Simulation summary

When gaseous Pd(OAc) (name: (acetato)palladium) is calculated with ωB97M-V//ωB97X-D3(BJ), the Pd 4d share of the extra electron's orbital in the rearranged anion is 70 %, the O 2p share of the extra electron's orbital in the rearranged anion is 15 %, the Pd 5s share of the extra electron's orbital in the rearranged anion is 8 %, the share of the extra electron's orbital in the rearranged anion that lies outside the free atoms' occupied shells is 7 % and the root-mean-square radius of the extra electron's orbital in the rearranged anion is 1.5 Å.